Compound & Symmetry & Case & Method & Remark & Result \\
\hline
Pt$_8$V(110) surface & I4/mmm & 3 Pt termination above VPt$_2$ & r²SCAN & - & shift of the outer Pt atoms toward the vacuum, relative to the slab midplane -0.06 Å \\
NiLaO$_3$(010) surface & Pnma & LaO termination above O and, on the other side, O termination above Ni & r²SCAN & - & average surface energy 1.70 J/m^2; azimuthally averaged mean surface stress (tensile > 0) 2.5 N/m \\
Ag$_3$Pt & Pm$\bar{3}$m & Ag/Pt site exchange, charge: 0 & r²SCAN & - & formation energy of a close antisite pair 0.00 eV \\
rhombohedral BiAgSe$_2$ & R$\bar{3}$m & - & r²SCAN & - & shortest Ag–Se bond length 2.88 Å; shortest Bi–Se bond length 2.96 Å \\
BaCu2Sb2 & I4/mmm & (101) surface, ending in half a plane of Ba over Cu, Sb and Cu & r²SCAN & - & shift of the outer Ba atoms toward the vacuum, relative to the slab midplane -0.16 Å \\
wurtzite MgSe & - & Mg self-interstitial (Mg$_{i}$), Δμ at the growth limit of lowest defect ΔH$_f$ & r2SCAN+rVV10 with HSE06 band edges & further charges may be stable & formation energy at the VBM for charge state +2 -3.48 eV \\
BaCl$_2$·H$_2$O & Pnma & K-for-Ba substitution (K$_{Ba}$) & HSE & further charges may be stable & charge-state transition level (−/0) referenced to the VBM 0.76 eV; charge-state transition level (−/0) under the CBM 5.85 eV \\
LaCuO2 & P63/mmc & (10-11) surface, ending in half a plane of La over O, from the bulk band edges & HSE & - & CBM depth below vacuum 0.25 eV \\